Calculated properties

Within r2SCAN meta-GGA, Eu2(CO3)F2 (No. 42) is found to have a density of 6.06 g/cm3, an E_hull (compound itself excluded from the hull) of 84 meV/atom and an E_coh of 5.76 eV atom⁻¹.

KTlPbO2 (No. 12) was studied in r²SCAN+rVV10, where its volume per atom equals 20.4 Å³/atom.

LuNbB4 (No. 191) was studied in r2SCAN meta-GGA, where its theoretical band gap Eg equals 0.00 eV.

MgAl2H8 (No. 1) was studied in vdW-DF-cx, where its volume per atom equals 9.9 Å³/atom.

Within r²SCAN+U+rVV10, RbMnO2 (No. 63) is found to have a density of 5.13 g/cm3 and an E_hull (compound itself excluded from the hull) of 72 meV/atom.

Pb2PrI7 (P-1) was studied in r²SCAN+rVV10, where its enthalpy of formation equals -1.04 eV atom⁻¹.

BaCrSe2 (Cmcm) was studied in GGA-PBE, where its theoretical band gap Eg equals 0.89 eV.

Within r2SCAN meta-GGA, spinel CuInSnS4 (No. 74) is found to have a volume per atom of 20.8 Å³/atom.

Within r²SCAN+U, Li3CoMnO5 (No. 12) is found to have a maximum spin polarization of the current over all directions of 0.0 %, a maximal altermagnetic spin-splitting energy of 0.00 eV and an average altermagnetic spin splitting of 0.000 eV.

Within r2SCAN meta-GGA, LaLuSc2O6 (No. 31) is found to have a density of 6.57 g/cm3 and an E_coh of 7.15 eV atom⁻¹.

Within r2SCAN meta-GGA, TiTaNi4 (No. 123) is found to have an enthalpy of formation of -0.35 eV atom⁻¹.

Within r²SCAN+U, V2F9 (No. 148) is found to have a density of 2.38 g/cm3 and an E_hull (compound itself excluded from the hull) of 77 meV/atom.